DFT results

| compound | space group | method | volume [Å³/atom] |
|---|---|---|---|
| Ba2Se3 | P-1 | r²SCAN | 34 |
| La2Pd2In | P4/mbm, tetragonal | r²SCAN | 25 |
| Ba5Se4Te | Immm | PBEsol | 37 |
| MgTi2C | P63/mmc, hexagonal | PET-OMAD-S (machine-learned potential) | 15 |
| Co2Ni4CuPt3 | C2 | PET-OMat-S (machine-learned potential) | 13 |
| Sr3Ga4 | Immm, orthorhombic | r²SCAN | 29 |
| barium fluorotitanate | R-3m, rhombohedral | PET-MAD-S 1.6 (machine-learned potential) | 14 |
| TaV3Co2 | Fmm2, orthorhombic | HSEsol | 13 |
| Sc4SbTe2S2 | C2/m, monoclinic | HSE06 | 24 |
| ZrNbAlC | P-3m1, trigonal | r2SCAN+rVV10+SOC | 16 |
| MgZn2O3 | Cc, monoclinic | MACE-MPA-0 (machine-learned potential) | 12 |
| BeCd2HgTe4 | I-42m | rMS-RPBEl | 32 |
| In4NP2As | Cm, monoclinic | r²SCAN | 23 |
| Zn3Se2Te | F222, orthorhombic | r²SCAN | 24 |
| Mo2Co2IrSi4 | Cm, monoclinic | r²SCAN | 14 |
| Cs5H4Br | C2/m, monoclinic | PET-OMat-S (machine-learned potential) | 37 |